Calculated properties

Q: What does DFT (r2SCAN) give for orthorhombic La4AlSnO in Cmcm?
A: The magnetic moment per atom is 0.1 μ_B/atom.

Task: estimate the r2SCAN+U result for tundrite Na2Ce2TiSiO6(CO3)2.
Answer: magnetic moment per atom 0.1 μ_B/atom

Task: estimate the DFT (r2SCAN) result for CrFe4Rh in F-43m.
Answer: magnetic moment per atom 1.3 μ_B/atom

Q: What does DFT (r2SCAN) give for orthorhombic Co5RhIr6 in Immm?
A: The magnetic moment per atom is 0.0 μ_B/atom.

Task: estimate the DFT (r2SCAN) result for orthorhombic Cr3Pd13 in Amm2.
Answer: magnetic moment per atom 0.0 μ_B/atom

Task: estimate the r2SCAN+rVV10 result for rhombohedral Ag2ReCl6 in R-3.
Answer: magnetic moment per atom 0.0 μ_B/atom

Q: What does DFT (r2SCAN) give for rhombohedral CeAu3Al7 in R-3c?
A: The magnetic moment per atom is 0.0 μ_B/atom.

Q: What does DFT (r2SCAN) give for monoclinic Pb2RuF8 in C2/m?
A: The magnetic moment per atom is 0.0 μ_B/atom.

Task: estimate the r2SCAN+U result for Cu2NiSnO4 in P2/m.
Answer: magnetic moment per atom 0.0 μ_B/atom

Task: estimate the r2SCAN+rVV10 result for FrZnAmSe3 in Cmcm.
Answer: magnetic moment per atom 1.0 μ_B/atom

Q: What does DFT (r2SCAN) give for tetragonal VWPd4 in P4/mmm?
A: The magnetic moment per atom is 0.0 μ_B/atom.

Task: estimate the r2SCAN+U result for orthorhombic Na2MnCl4 in Pbam.
Answer: magnetic moment per atom 0.0 μ_B/atom

Q: What does DFT (r2SCAN) give for HfCoIrZn in F-43m?
A: The magnetic moment per atom is 0.0 μ_B/atom.

Q: What does r2SCAN+U give for BaZnMnF7 in P21/c?
A: The magnetic moment per atom is 0.4 μ_B/atom.

Q: What does DFT (r2SCAN) give for FeTi5N6 in C2/m?
A: The magnetic moment per atom is 0.3 μ_B/atom.

Task: estimate the DFT (r2SCAN) result for orthorhombic Fe3Rh3Pd2 in Immm.
Answer: magnetic moment per atom 1.8 μ_B/atom

Q: What does DFT (r2SCAN) give for monoclinic SrAgF5 in C2/c?
A: The magnetic moment per atom is 0.0 μ_B/atom.

Q: What does DFT (r2SCAN) give for rhombohedral K2Cu3ZnF12 in R-3m?
A: The magnetic moment per atom is 0.1 μ_B/atom.

Q: What does r2SCAN+rVV10 give for monoclinic LiPu2Cl6 in P2_1/c?
A: The magnetic moment per atom is 1.2 μ_B/atom.

Q: What does DFT (r2SCAN) give for rhombohedral K4NpPu3O8 in R-3m?
A: The magnetic moment per atom is 0.0 μ_B/atom.

Task: estimate the r2SCAN+U result for TlUV2O8 in P-3m1.
Answer: magnetic moment per atom 0.1 μ_B/atom

Q: What does DFT (r2SCAN) give for tetragonal LaY4Al in P4/mmm?
A: The magnetic moment per atom is 0.0 μ_B/atom.

Q: What does r2SCAN+U give for orthorhombic CuCdPdO4 in Imma?
A: The magnetic moment per atom is 0.0 μ_B/atom.

Q: What does r2SCAN+U give for orthorhombic Pb2NiNpO8 in Cmmm?
A: The magnetic moment per atom is 0.0 μ_B/atom.